Simulation summary

[LDA+U+SOC] La1 N1 Sc2 Zn1 (space group P4/mmm, No. 123): electronic density of states near the Fermi level (within about 0.2 eV) = 0.867 states/eV per atom
[r2SCAN] C1 Ga1 Hf2 (space group R3m, No. 160), under 6 GPa (remark: doubtful: the average over energy may be far from the value at the Fermi level itself, and can even change the other way): electronic density of states near the Fermi level (within about 0.2 eV) = 0.244 states/eV per atom
[r2SCAN] Bi2 P1 Sc6 (space group P-62m, No. 189): electronic density of states near the Fermi level (within about 0.2 eV) = 1.090 states/eV per atom
[HSE06] Al5 Ni4 Ru1 (space group P3m1, No. 156), under 2 GPa: electronic density of states near the Fermi level (within about 0.2 eV) = 0.396 states/eV per atom